Calculated properties

When an In atom (with a share of the trapped electrons; neighbours O at 2.10, 2.16, 2.21 and 2.27 Å; nearest metal Ga at 2.73 Å; 1.8 Å from the defect) at an O vacancy (charge 0; the missing O was bonded to 2 In and 1 Ga; nearest metals Ga at 1.6 Å, In at 1.8 Å, In at 2.5 Å, In at 3.3 Å and In at 3.5 Å) in amorphous In-Ga-Zn-O (In:Ga:Zn = 4:1:1) is calculated with r2SCAN (remark: a learned potential made the glass), the additional s electron count in the atom's sphere compared with its defect-free value is 0.10.
We ran r2SCAN on an In atom (with a share of the trapped electrons; neighbours O at 2.10, 2.12, 2.18 and 2.34 Å; nearest metal In at 2.93 Å; 1.58 Å from the defect) at an O vacancy with one H 4.2 Å away (charge -1; as H on metal; the missing O was bonded to 2 In, 1 Ga and 1 Zn; the metals nearest to the vacant site are In at 1.6 Å, In at 2.0 Å, Zn at 2.2 Å, Ga at 3.3 Å and Ga at 3.4 Å) in amorphous form of InGaZnO$_4$ (remark: a learned potential made the glass; metals trap two of the electrons, and in HSE06 such forms are almost never as stable as charge +1) and found that its additional s electron count in the atom's sphere compared with its defect-free value is 0.07.
We ran r2SCAN on an In atom (with a share of the trapped electrons; neighbours O at 2.12, 2.19, 2.26, 2.45 and 2.65 Å; nearest metal Ga at 2.79 Å; 1.64 Å from the defect) at an O vacancy (charge 0; the missing O was bonded to 2 In and 1 Ga; nearest metals In at 1.6 Å, Ga at 1.7 Å, In at 2.6 Å, In at 3.3 Å and In at 3.6 Å) in amorphous InGaO_x (In/Ga = 2/1) (remark: a learned potential made the glass) and found that its additional s electron count in the atom's sphere compared with its defect-free value is 0.10.
We ran r2SCAN on a Ga atom (with a share of the trapped electrons; neighbours O at 1.87, 1.88 and 1.92 Å; nearest metal Zn at 2.39 Å; 3.56 Å from the defect) at an O vacancy holding one H (charge -1; as H on metal; the missing O was bonded to 1 In and 3 Zn; nearest metals Zn at 2.0 Å, Zn at 2.2 Å, In at 2.2 Å, Zn at 2.4 Å and Zn at 3.2 Å) in amorphous In-Ga-Zn-O (In:Ga:Zn = 2:1:3) (remark: a learned potential made the glass; it may ionize in a larger cell; metals trap two of the electrons, and in HSE06 such forms are almost never as stable as charge +1) and found that its additional s electron count in the atom's sphere compared with its defect-free value is 0.11.
When a Ga atom (with a share of the trapped electrons; neighbours O at 1.87, 1.91 and 1.98 Å; nearest metal Zn at 2.37 Å; 2.91 Å from the defect) at interstitial H (charge -1; as a hydroxyl; nearest metals Zn at 2.3 Å, Zn at 2.4 Å, Zn at 2.4 Å, Zn at 2.7 Å and Ga at 2.9 Å) in amorphous Ga-Zn oxide (Ga:Zn = 1:2) is calculated with r2SCAN (remark: a learned potential made the glass; it may ionize in a larger cell; metals trap two of the electrons, and in HSE06 such forms are almost never as stable as charge +1; includes a lasting rearrangement of the glass), the additional s electron count in the atom's sphere compared with its defect-free value is 0.12.
We ran r2SCAN on a Zn atom (with a share of the trapped electrons; neighbours O at 1.94, 1.99 and 2.01 Å; nearest metal In at 2.61 Å; 2.53 Å from the defect) at an O vacancy holding one H (charge -1; as H on metal; the missing O was bonded to 1 Ga and 2 Zn; nearest metals Ga at 1.8 Å, Zn at 1.9 Å, Zn at 2.5 Å, Ga at 2.9 Å and Zn at 3.4 Å) in amorphous In-Ga-Zn-O (In:Ga:Zn = 1:3:6) (remark: a learned potential made the glass; it may ionize in a larger cell; metals trap two of the electrons, and in HSE06 such forms are almost never as stable as charge +1) and found that its additional s electron count in the atom's sphere compared with its defect-free value is 0.05.
When a Ga atom (with a share of the trapped electrons; neighbours O at 1.87, 1.93 and 2.10 Å; H at 1.82 Å; nearest metal In at 2.77 Å; 1.59 Å from the defect) at an O vacancy holding one H (charge -1; as H on metal; the missing O was bonded to 2 In and 1 Ga; nearest metals Ga at 1.6 Å, In at 1.7 Å, In at 2.4 Å, Zn at 3.3 Å and Zn at 3.7 Å) in amorphous In-Ga-Zn-O (In:Ga:Zn = 5:1:6) is calculated with r2SCAN (remark: a learned potential made the glass; it may ionize in a larger cell; metals trap two of the electrons, and in HSE06 such forms are almost never as stable as charge +1), the additional s electron count in the atom's sphere compared with its defect-free value is 0.05.
We ran r2SCAN on an In atom (with a share of the trapped electrons; neighbours O at 2.13, 2.14 and 2.24 Å; nearest metal In at 2.78 Å; 1.3 Å from the defect) at an O vacancy with one H 2.3 Å away (charge -1; as H on metal; the missing O was bonded to 3 In; the metals nearest to the vacant site are In at 1.3 Å, In at 2.0 Å, In at 2.5 Å, In at 3.7 Å and In at 3.8 Å) in amorphous InGaO_x (In/Ga = 3/1) (remark: a learned potential made the glass; the structure isn't a minimum in HSE06; it may ionize in a larger cell; metals trap two of the electrons, and in HSE06 such forms are almost never as stable as charge +1) and found that its additional s electron count in the atom's sphere compared with its defect-free value is 0.16.
We ran r2SCAN on a Zn atom (with a share of the trapped electrons; neighbours O at 1.92 and 2.07 Å; nearest metal Zn at 2.42 Å; 2.49 Å from the defect) at interstitial H (charge -1; as a hydroxyl; nearest metals Zn at 2.5 Å, Zn at 2.5 Å, Zn at 2.6 Å, Zn at 2.6 Å and Zn at 2.9 Å) in amorphous Ga-Zn oxide (Ga:Zn = 1:5) (remark: a learned potential made the glass; it may ionize in a larger cell; metals trap two of the electrons, and in HSE06 such forms are almost never as stable as charge +1; includes a lasting rearrangement of the glass) and found that its additional s electron count in the atom's sphere compared with its defect-free value is 0.14.
We ran r2SCAN on a Ga atom (with a share of the trapped electrons; neighbours O at 1.84, 1.89 and 1.92 Å; nearest metal Ga at 2.38 Å; 2.28 Å from the defect) at interstitial H (charge -1; as a hydroxyl; nearest metals Ga at 2.3 Å, Ga at 2.4 Å, Ga at 2.6 Å, Ga at 2.7 Å and Zn at 3.1 Å) in amorphous GaZnO_x (Ga/Zn = 5/1) (remark: a learned potential made the glass; metals trap two of the electrons) and found that its additional s electron count in the atom's sphere compared with its defect-free value is 0.12.
When a Ga atom (with a share of the trapped electrons; neighbours O at 1.85, 1.92 and 2.05 Å; nearest metal Zn at 2.43 Å; 1.71 Å from the defect) at an O vacancy (charge 0; the missing O was bonded to 2 Ga and 1 Zn; nearest metals Ga at 1.7 Å, Zn at 1.7 Å, Ga at 2.4 Å, Ga at 3.2 Å and Ga at 3.5 Å) in amorphous GaZnO_x (Ga/Zn = 2/1) is calculated with r2SCAN (remark: a learned potential made the glass), the additional s electron count in the atom's sphere compared with its defect-free value is 0.14.
When a Ga atom (with a share of the trapped electrons; neighbours O at 1.90, 1.97, 1.97 and 2.00 Å; nearest metal Ga at 2.91 Å; 1.83 Å from the defect) at an O vacancy (charge 0; the missing O was bonded to 1 In and 2 Ga; nearest metals In at 1.6 Å, Ga at 1.8 Å, Ga at 2.1 Å, In at 2.9 Å and In at 3.6 Å) in amorphous In-Ga-Zn-O (In:Ga:Zn = 2:3:1) is calculated with r2SCAN (remark: a learned potential made the glass), the additional s electron count in the atom's sphere compared with its defect-free value is 0.05.
We ran r2SCAN on a Zn atom (with a share of the trapped electrons; neighbours O at 1.98, 2.02 and 2.06 Å; nearest metal In at 2.71 Å; 1.79 Å from the defect) at an O vacancy with one H 3.9 Å away (charge -1; as H on metal; the missing O was bonded to 1 In and 3 Zn; the metals nearest to the vacant site are In at 1.7 Å, Zn at 1.8 Å, In at 2.4 Å, In at 2.5 Å and Zn at 3.2 Å) in amorphous In-Zn oxide (In:Zn = 1:2) (remark: a learned potential made the glass; it may ionize in a larger cell; metals trap two of the electrons, and in HSE06 such forms are almost never as stable as charge +1; includes a lasting rearrangement of the glass) and found that its additional s electron count in the atom's sphere compared with its defect-free value is 0.05.
We ran r2SCAN on an In atom (with a share of the trapped electrons; neighbours O at 2.08, 2.16, 2.18 and 2.40 Å; nearest metal Ga at 2.95 Å; 1.98 Å from the defect) at an O vacancy (charge 0; the missing O was bonded to 2 In and 1 Ga; nearest metals Ga at 1.6 Å, In at 2.0 Å, In at 2.3 Å, In at 3.6 Å and In at 3.7 Å) in amorphous InGaO_x (In/Ga = 1/1) (remark: a learned potential made the glass) and found that its additional s electron count in the atom's sphere compared with its defect-free value is 0.07.
When an In atom (with a share of the trapped electrons; neighbours O at 2.01, 2.15, 2.17 and 2.36 Å; nearest metal Ga at 2.63 Å; 1.63 Å from the defect) at an O vacancy with one H 4.0 Å away (charge -1; as H on metal; the missing O was bonded to 2 In and 2 Zn; the metals nearest to the vacant site are Ga at 1.6 Å, In at 1.6 Å, Zn at 2.1 Å, Ga at 3.2 Å and Zn at 3.4 Å) in amorphous In-Ga-Zn oxide (In:Ga:Zn = 3:1:1) is calculated with r2SCAN (remark: a learned potential made the glass; it may ionize in a larger cell; metals trap two of the electrons, and in HSE06 such forms are almost never as stable as charge +1), the additional s electron count in the atom's sphere compared with its defect-free value is 0.09.
We ran r2SCAN on an In atom (with a share of the trapped electrons; neighbours O at 2.11, 2.16, 2.34 and 2.53 Å; nearest metal In at 3.01 Å; 1.76 Å from the defect) at an O vacancy (charge 0; the missing O was bonded to 3 In; nearest metals In at 1.8 Å, In at 1.9 Å, In at 2.4 Å, Zn at 3.0 Å and In at 3.8 Å) in amorphous InZnO_x (In/Zn = 5/1) (remark: a learned potential made the glass) and found that its additional s electron count in the atom's sphere compared with its defect-free value is 0.14.
We ran r2SCAN on an In atom (with a share of the trapped electrons; neighbours O at 2.06, 2.28, 2.43 and 2.48 Å; nearest metal Ga at 2.70 Å; 1.53 Å from the defect) at an O vacancy (charge 0; the missing O was bonded to 1 In and 2 Ga; nearest metals Ga at 1.5 Å, In at 1.5 Å, Ga at 2.5 Å, Ga at 3.3 Å and In at 3.4 Å) in amorphous In-Ga oxide (In:Ga = 1:2) (remark: a learned potential made the glass) and found that its additional s electron count in the atom's sphere compared with its defect-free value is 0.13.
When an In atom (with a share of the trapped electrons; neighbours O at 2.12, 2.14 and 2.16 Å; nearest metal Zn at 2.54 Å; 2.86 Å from the defect) at interstitial H (charge -1; as a hydroxyl; nearest metals Zn at 2.3 Å, In at 2.6 Å, Ga at 2.8 Å, In at 2.9 Å and Zn at 3.0 Å) in amorphous In-Ga-Zn-O (In:Ga:Zn = 5:1:3) is calculated with r2SCAN (remark: a learned potential made the glass; it may ionize in a larger cell; metals trap two of the electrons, and in HSE06 such forms are almost never as stable as charge +1), the additional s electron count in the atom's sphere compared with its defect-free value is 0.17.
We ran r2SCAN on a Ga atom (with a share of the trapped electrons; neighbours O at 1.86, 1.91 and 1.93 Å; nearest metal Zn at 2.43 Å; 1.45 Å from the defect) at an O vacancy (charge 0; the missing O was bonded to 1 Ga and 2 Zn; nearest metals Ga at 1.4 Å, Zn at 1.5 Å, Zn at 1.8 Å, Ga at 3.3 Å and Ga at 3.4 Å) in amorphous GaZnO_x (Ga/Zn = 1/1) (remark: a learned potential made the glass) and found that its additional s electron count in the atom's sphere compared with its defect-free value is 0.09.
When an In atom (with a share of the trapped electrons; neighbours O at 2.25, 2.30, 2.31, 2.40 and 2.64 Å; nearest metal Zn at 3.27 Å; 2.5 Å from the defect) at an O vacancy holding one H (charge -1; as H on metal; the missing O was bonded to 1 In, 1 Ga and 1 Zn; nearest metals Zn at 2.2 Å, Ga at 2.2 Å, In at 2.5 Å, Ga at 2.8 Å and Zn at 3.1 Å) in amorphous In-Ga-Zn-O (In:Ga:Zn = 1:4:1) is calculated with r2SCAN (remark: a learned potential made the glass; it may ionize in a larger cell; metals trap two of the electrons, and in HSE06 such forms are almost never as stable as charge +1), the additional s electron count in the atom's sphere compared with its defect-free value is 0.30.
We ran r2SCAN on an In atom (with a share of the trapped electrons; neighbours O at 2.15, 2.20, 2.28 and 2.33 Å; nearest metal Ga at 2.78 Å; 1.67 Å from the defect) at an O vacancy (charge 0; the missing O was bonded to 2 In and 1 Ga; nearest metals In at 1.7 Å, Ga at 1.8 Å, In at 2.6 Å, Zn at 3.7 Å and Ga at 3.8 Å) in amorphous In-Ga-Zn oxide (In:Ga:Zn = 10:1:1) (remark: a learned potential made the glass) and found that its additional s electron count in the atom's sphere compared with its defect-free value is 0.12.